Calculated properties

ordered KCl0.75Br0.25 in R-3m, under +1% of biaxial strain in the (0001) plane ({111} on the underlying cubic axes); DFT-PBEsol; unit-cell parameter a 4.511 Å; unit-cell parameter c 43.36 Å
IrPdGe in P31m; DFT-PBE; unit-cell parameter a 6.473 Å; unit-cell parameter c 3.833 Å
ordered Hg0.5Zn0.5Se in R3m, Al dopant on a Hg site, under -1% of biaxial strain in the (0001) plane ({111} on the underlying cubic axes), 1 in 7; DFT-PBEsol; unit-cell parameter a 4.108 Å; unit-cell parameter c 20.64 Å; avg. dopant–NN distance (4 neighbors) 2.411 Å; volume change per atom -0.406 %
InAl3N3As in P3m1, Sn dopant on an In site, under +3% of biaxial strain in the (0001) plane (on the ordered crystal's own axes), 1 in 4; DFT-PBEsol; unit-cell parameter a 3.481 Å; unit-cell parameter c 11.29 Å; avg. dopant–NN distance (4 neighbors) 2.143 Å; volume change per atom 0.444 %
ferroelectric LiNbO3 in R3c; DFT-PBEsol; unit-cell parameter a 5.132 Å; unit-cell parameter c 13.82 Å; ρ_calc 4.672 g/cc; mean nearest-neighbor separation 1.916 Å; average nearest-neighbor distance around Li (CN = 6) 2.143 Å; vs lab value: a = 5.147, c = 13.856 Å (stoichiometric, hexagonal axes), density = 4.64 g/cm³ (trigonal, X-ray density)
Mg3F2Br4 in I4/mmm, I dopant on a Br site, 1 in 16; DFT-PBEsol; unit-cell parameter a 7.759 Å; unit-cell parameter c 7.563 Å; avg. dopant–NN distance (3 neighbors) 2.852 Å; volume change per atom 1.170 %
B2AsSb in P-4m2, Si substituting for As, 1 in 8; DFT-PBE; unit-cell parameter a 3.560 Å; unit-cell parameter c 5.062 Å; avg. dopant–NN distance (4 neighbors) 2.083 Å; volume change per atom -0.621 %
LaNiBN in P4/nmm, S dopant on a N site, 25% S; DFT-PBEsol; unit-cell parameter a 3.812 Å; average distance from the dopant site to its nearest neighbor 1.922 Å; volume change per atom 6.238 %
ordered Sn0.5Ge0.5S2 in I41/a; PBE+D3(BJ); unit-cell parameter a 5.130 Å; unit-cell parameter c 21.71 Å
In3Ga2Te3Se2 in C2/m, Br dopant on a Se site, 16.7% Br; DFT-PBE; unit-cell parameter a 13.52 Å; b-axis lattice constant 6.049 Å; unit-cell parameter c 9.551 Å; avg. dopant–NN distance (6 neighbors) 3.186 Å; volume change per atom 2.261 %
palladium ditelluride, film, in (10-10) orientation,, about 11 Å thick; DFT-PBE; unit-cell parameter a 4.103 Å; b-axis lattice constant 5.214 Å; mean nearest-neighbor separation 2.675 Å; thickness d from the bottommost to the topmost atom 9.271 Å
tetragonal WSi2 in I4/mmm; DFT (LDA); unit-cell parameter a 3.187 Å; unit-cell parameter c 7.779 Å; ρ_calc 10.09 g/cc; mean nearest-neighbor separation 2.581 Å; shortest interatomic distance d_min 2.573 Å; vs lab value: a = 3.212, c = 7.88 Å (tetragonal), density = 9.86 g/cm³
BaCa2As2 in Cmc21; DFT-PBEsol; unit-cell parameter a 4.626 Å; b-axis lattice constant 18.46 Å; unit-cell parameter c 7.059 Å; ρ_calc 4.046 g/cc; mean nearest-neighbor separation 2.996 Å; shortest interatomic distance d_min 2.800 Å
ZrSeTe in P-3m1, Cl substituting for Se, 1 in 8; PBE+D3(BJ); unit-cell parameter a 3.802 Å; unit-cell parameter c 12.66 Å; avg. dopant–NN distance (3 neighbors) 2.688 Å; volume change per atom -0.300 %
NbSSe, sheet; DFT-PBEsol; unit-cell parameter a 3.362 Å; thickness d from the bottommost to the topmost atom 3.220 Å
NaBiH6 in R-3, under -1.5% of biaxial strain in the (0001) plane; DFT-PBE; unit-cell parameter a 5.008 Å; unit-cell parameter c 14.85 Å
BaIr2P2 in I4/mmm, As dopant on a P site, 25% As; DFT-PBEsol; unit-cell parameter a 3.965 Å; unit-cell parameter c 12.61 Å; avg. dopant–NN distance (4 neighbors) 2.496 Å; volume change per atom 2.018 %
ordered Ge1.5Si1.5N4 in R-3m, O dopant on a N site (next to 3 Ge and 1 Si), 1 in 16; DFT-PBE; unit-cell parameter a 5.710 Å; unit-cell parameter c 14.01 Å; avg. dopant–NN distance (4 neighbors) 2.025 Å; volume change per atom 1.011 %
TaNbWSe4S2, sheet; DFT-PBEsol; unit-cell parameter a 3.329 Å; b-axis lattice constant 17.30 Å; thickness d from the bottommost to the topmost atom 3.489 Å
B3 zinc oxide; DFT-r2SCAN; unit-cell parameter a 4.564 Å; ρ_calc 5.686 g/cc; mean nearest-neighbor separation 1.976 Å; shortest interatomic distance d_min 1.976 Å; vs lab value: a = 4.47 Å (zinc-blende); ZnO (P63mc): density = 5.6 g/cm³ (pigment)
Si5Ge3Sn2 in Imm2; DFT-PBEsol; unit-cell parameter a 4.036 Å; b-axis lattice constant 4.043 Å; unit-cell parameter c 28.70 Å; ρ_calc 4.224 g/cc; mean nearest-neighbor separation 2.441 Å; average nearest-neighbor distance around Ge (CN = 4) 2.467 Å
Hf3Zr4ON6 in P-1, close pair; DFT-r2SCAN; unit-cell parameter a 6.421 Å; b-axis lattice constant 7.207 Å; unit-cell parameter c 8.562 Å; minimum distance between the two oxygen atoms 3.211 Å
2H-Si0.5Ge0.5, Ga dopant on a Si site, 12.5% Ga; DFT-PBEsol; unit-cell parameter a 3.916 Å; unit-cell parameter c 6.497 Å; avg. dopant–NN distance (4 neighbors) 2.432 Å; volume change per atom 0.853 %
hexagonal WC in P-6m2, P substituting for C, under +0.5% of biaxial strain in the (0001) plane, 1 in 18; DFT-PBE; unit-cell parameter a 2.939 Å; unit-cell parameter c 2.872 Å; avg. dopant–NN distance (6 neighbors) 2.318 Å; volume change per atom 1.046 %